formula & space group & system & theory & remark & result \\
\hline
MnCo4Ge6 & I-42m, tetragonal & - & PBEsol & - & unit-cell edge length a 6.042 Å; lattice constant c 8.541 Å; calculated density 7.739 g/cm³; average nearest-neighbour interatomic distance 2.311 Å; minimum interatomic distance 2.253 Å \\
MgCd2SSe2 & Imm2 & As substituting for Se, 1 in 10 & SevenNet-l3i5 (machine-learned potential) & - & ΔE_sub 1.70 eV \\
Ta3Nb2C2N3 & P3m1, trigonal & neutral C-on-N antisite (next to 6 Nb), 40 atoms/cell & HSE06 & - & electronic density of states near the Fermi level (within about 0.4 eV) 0.389 states/eV per atom \\
AgTlSnF6 & P312, trigonal & neutral Ar interstitial, 27 atoms/cell & r2SCAN & - & largest displacement of a host atom 0.508 Å \\
Mg2Cd3SSe4 & R3m, rhombohedral & (11-20) surface, 4.2 Å thick & HSE06 & - & ionisation energy 6.62 eV \\
NbTi2C3 & P-3m1, trigonal & neutral vacancy on the Ti sublattice, 24 atoms/cell & r2SCAN & - & electronic density of states near the Fermi level (within about 0.4 eV) 0.281 states/eV per atom \\
zinc selenite & Pnma, orthorhombic & Ag at the Zn position, substitution level 1/8 & PBEsol & - & calculated largest energy gap near the Fermi level 2.789 eV; calculated electronic gap between occupied and empty levels 0.193 eV \\
Cd4S3Te & P-4m2 & neutral S vacancy (site 1 of 2), 32-atom cell & HSE06 & - & calculated largest energy gap near the Fermi level 1.522 eV; calculated electronic gap between occupied and empty levels 1.522 eV \\
MoO3-II & P21/m & P substituting for Mo, 6.25% P & rVV10 & - & net spin magnetization integrated over the cell 1 μB; largest atomic spin magnetic moment 0.467 μB \\
Zr3AlC2 MAX phase & - & Mo at the Al position, substitution level 1/6 & PET-OMat-S (machine-learned potential) & - & ΔE_sub 2.13 eV \\
Cu2GeSe2Te & Imm2, orthorhombic & (100) surface, 8.1 Å thick & HSE06 & doubtful: this k-mesh is coarse for a metal & CBM depth below vacuum 4.78 eV \\
Ag2Sn3GeTe6 & P-1, triclinic & - & LDA & - & electronic density of states near the Fermi level (within about 0.4 eV) 0.368 states/eV per atom \\